At the GGA-PBE level, hcp thallium (remark: doubtful: the k-mesh, or the interpolation on it, may be too coarse) shows a lattice parameter along the a axis of 3.613 Å, a c-axis lattice parameter of 5.502 Å, an average nearest-neighbor distance ⟨d_NN⟩ of 3.452 Å, a smallest first-neighbour distance of thallium of 3.452 Å and a longest Tl–neighbour distance in the first coordination sphere of 3.613 Å. Experiment gives Tl (P63/mmc) a = 3.456, c = 5.531 Å (alpha, hcp, 293 K). According to GGA-PBE, HfZr2NbO8 (hafnium zirconium niobium oxide) in P-4m2 (+0.75% biaxial strain in the (001) plane) has a lattice parameter along the a axis of 3.627 Å, a c-axis lattice parameter of 10.39 Å, a density of 7.067 g/cm^3, an average nearest-neighbor distance ⟨d_NN⟩ of 2.073 Å, a smallest first-neighbour distance of zirconium of 2.082 Å and a longest Zr–neighbour distance in the first coordination sphere of 2.083 Å. At the GGA-PBE level, HfZr2Ti2N5 in I4/mmm (-2.4% biaxial strain in the (110) plane) shows a lattice parameter along the a axis of 3.138 Å, a c-axis lattice parameter of 21.86 Å, a density of 8.129 g/cm^3, an average nearest-neighbor distance ⟨d_NN⟩ of 2.151 Å, a smallest first-neighbour distance of titanium of 2.143 Å and a longest Ti–neighbour distance in the first coordination sphere of 2.259 Å. According to GGA-PBE, B20 cobalt monosilicide has a lattice parameter along the a axis of 4.441 Å, a density of 6.598 g/cm^3 and an average nearest-neighbor distance ⟨d_NN⟩ of 2.323 Å. As measured, it has a = 4.438 Å (B20 (FeSi type)) and a density of 6.571 g/cm³ (FeSi type, X-ray).